Calculated properties

Sb2Se2Te (space group R-3m), sheet, 1 layer by PBE+D3 -> calculated band gap 0.79 eV